Computed values

## Al$_2$O$_3$ covered by crystalline AlNb, with 7 interfacial O atoms per nm²
DFT (r2SCAN) results
remark: a learned potential made the glass; this method failed its lab check
EWF: 3.974 eV

## CdZr on amorphous Al2O3
DFT (r2SCAN) results
remark: a learned potential made the glass; this method failed a lab check: effective work function on HfO₂
EWF: 3.810 eV

## HfO$_2$ covered by largely disordered Tl$_3$Ni, with 2 interfacial O atoms per nm²
DFT (r2SCAN) results
remark: a learned potential made the glass; this method failed its lab check
EWF: 4.459 eV

## largely disordered AlPb on amorphous HfSiO4
DFT (r2SCAN) results
remark: a learned potential made the glass; this method failed its lab check
EWF: 3.776 eV